{"formula": "Na-Sr-Mg compound NaSrMg", "sg": "Imma", "xc": "DFT (r2SCAN)", "E_form [eV/atom]": 0.0}
{"formula": "Be8BAsSe2S6", "sg": "P3m1", "xc": "DFT (r2SCAN)", "E_form [eV/atom]": -1.0}
{"formula": "Zr-Nb-Pb compound Zr2Nb7Pb", "sg": "R-3m", "xc": "DFT (r2SCAN)", "E_form [eV/atom]": 0.0}
{"formula": "Mg9Be6O4N7F", "sg": "P1", "xc": "hybrid DFT (HSE06)", "E_form [eV/atom]": -1.7}
{"formula": "strontium calcium magnesium telluride (Sr5Ca4MgTe10)", "sg": "P-1", "xc": "DFT (r2SCAN)", "E_form [eV/atom]": -1.9}
{"formula": "Mg4Pd3Cu", "sg": "Im-3m", "xc": "DFT (r2SCAN)", "E_form [eV/atom]": -0.6}
{"formula": "calcium hafnium nickel antimonide (CaHfNi2Sb2)", "sg": "I-42d", "xc": "DFT (r2SCAN)", "E_form [eV/atom]": -0.8}
{"formula": "NaBC5", "sg": "P-6m2", "xc": "hybrid DFT (HSE06)", "E_form [eV/atom]": -0.1}
{"formula": "(NOF2)(BF4)", "sg": "P1", "xc": "r²SCAN+rVV10", "E_form [eV/atom]": -1.7}
{"formula": "GeSi", "sg": "P21", "xc": "DFT (r2SCAN)", "E_form [eV/atom]": 0.0}
{"formula": "beryllium zinc arsenide (BeZn8As6)", "sg": "P-1", "xc": "DFT (r2SCAN)", "E_form [eV/atom]": -0.2}
{"formula": "bismuth thorium telluride (BiThTe)", "sg": "P4/nmm", "xc": "DFT (r2SCAN)", "E_form [eV/atom]": -1.1}
{"formula": "Rb3CuO2", "sg": "P21/c", "xc": "r²SCAN+U", "E_form [eV/atom]": -1.2}
{"formula": "yttrium gold oxide (YAuO2)", "sg": "P2/c", "xc": "DFT (r2SCAN)", "E_form [eV/atom]": -2.4}
{"formula": "GeSbSe3", "sg": "R-3", "xc": "HSE06+D3", "E_form [eV/atom]": -0.3}
{"formula": "La6TeO12", "sg": "R-3", "xc": "DFT (r2SCAN)", "E_form [eV/atom]": -3.3}
{"formula": "niobium vanadium oxide (NbVO5)", "sg": "P21/c", "xc": "r²SCAN+U", "E_form [eV/atom]": -2.7}
{"formula": "SrYTi2O6", "sg": "Pc", "xc": "r²SCAN+U", "E_form [eV/atom]": -3.5}
{"formula": "calcium chromium rhenium oxide (Ca2CrRe2O12)", "sg": "P21", "xc": "DFT (r2SCAN)", "E_form [eV/atom]": -2.3}
{"formula": "AlSi2C2N", "sg": "R3m", "xc": "DFT (r2SCAN)", "E_form [eV/atom]": -0.7}
{"formula": "Ag3Be2AuSi2Se8", "sg": "P-4", "xc": "DFT (r2SCAN)", "E_form [eV/atom]": -0.4}
{"formula": "Cu-Al compound CuAl", "sg": "Pm-3m", "xc": "r²SCAN+rVV10", "E_form [eV/atom]": -0.2, "measured": "CuAl (C2/m): formation enthalpy -9.5 kcal/mol (298 K)"}
{"formula": "palladium tin selenide (PdSnSe)", "sg": "Pca21", "xc": "DFT (r2SCAN)", "E_form [eV/atom]": -0.5}
{"formula": "SiPS", "sg": "Pnna", "xc": "DFT (r2SCAN)", "E_form [eV/atom]": -0.4}
{"formula": "yttrium aluminum nitride (YAlN2)", "sg": "I-42d", "xc": "DFT (r2SCAN)", "E_form [eV/atom]": -1.5}
{"formula": "Ni-Cu-Al compound NiCu11Al8", "sg": "R-3m", "xc": "DFT (r2SCAN)", "E_form [eV/atom]": -0.2}
{"formula": "BaMgBe4", "sg": "P6/mmm", "case": "no spin", "xc": "DFT (r2SCAN)", "E_form [eV/atom]": 0.3}
{"formula": "gamma-CuI", "xc": "DFT (r2SCAN)", "E_form [eV/atom]": -0.2, "measured": "formation enthalpy -67.8 kJ/mol (marshite, 298 K)"}
{"formula": "zinc zirconium molybdenum nitride (Zn4ZrMo6N12)", "sg": "P312", "xc": "r²SCANh", "E_form [eV/atom]": -0.6}
{"formula": "Pt-Be-Tl compound Pt2Be2Tl", "sg": "I4/mmm", "xc": "DFT (r2SCAN)", "E_form [eV/atom]": -0.2}
{"formula": "Pt2GeO6", "sg": "Pnnm", "xc": "DFT (r2SCAN)", "E_form [eV/atom]": -1.0}
{"formula": "Sc2Ge2SeS4", "sg": "P-3m1", "xc": "DFT (r2SCAN)", "E_form [eV/atom]": -1.2}